## C12H10Cl2HgN2O4 [P-1], at 1.5 GPa
HSE12 results
remark: doubtful
conduction-band effective mass: 3.15 m_0

## high-pressure clinoenstatite (MgSiO3) [C2/c], +1.8% shear strain between [001] and [010]
DFT-PBEsol results
conduction-band effective mass: 0.41 m_0